Computed values

formula & symmetry & method & remark & enthalpy of formation [eV atom⁻¹] \\
\hline
HfZr$_{3}$CN$_{3}$ & Amm2 & HSE06 & doubtful: it includes the strain energy of another functional's geometry & -1.7 \\
InBrI2 & P-1 & r2SCAN+D3(BJ)+SOC & - & -1.0 \\
CsRb2InCl6 & R3 & optB88-vdW & doubtful: it includes the strain energy of another functional's geometry & -1.9 \\
W2ZrMoS8 & P3m1 & rVV10 & - & -1.0 \\
Mo3Cu & P2/m & PET-OMat-S (machine-learned potential) & - & 0.2 \\
Cu$_{2}$SiO$_{4}$ & I-42d & rMS-RPBEl & doubtful: it includes the strain energy of another functional's geometry & -1.2 \\
CuAuNi$_{2}$ & P4/mmm & PBEsol & - & 0.1 \\
Al$_{3}$InP$_{4}$ & P3m1 & PET-OMat-S (machine-learned potential) & - & -0.5 \\